According to transition-state theory on rev-vdW-DF2//r2SCAN+rVV10, the etch step (*O)2SiF2 + Cl2(g) → (*O)SiClF2 + *OCl (Cl2 breaking the Si-O back bond; once the site has reacted with 1 HF) on SiO2 (amorphous, free surface OH: 1.4 nm⁻²) (attack on the 1.59 Å bond of the Si with pre-reaction bonds to F (1.58, 1.58 Å) and O (1.59, 1.60 Å), in a cell of 1.45 nm²) (remark: r2SCAN+rVV10 missed its lab check on barriers; a lower path may exist; one patch of a glass that a learned potential made; one site of one small amorphous model; the surface is metastable, as it has a lower form) has a log10 of the reaction rate per free site in s⁻¹ from the gas phase at 1 Torr and 25 °C of -39.5, a log10 of the reaction rate per free site in s⁻¹ from the gas phase at 1 Torr and 250 °C of -21.7, a log10 of the reaction rate per free site in s⁻¹ from the gas phase at 1 Torr and 600 °C of -12.0, a decadic logarithm of the barrier-crossing rate constant in s⁻¹ from the adsorbed state at 25 °C of -35.1, a decadic logarithm of the barrier-crossing rate constant in s⁻¹ from the adsorbed state at 250 °C of -15.1 and a decadic logarithm of the barrier-crossing rate constant in s⁻¹ from the adsorbed state at 600 °C of -4.4.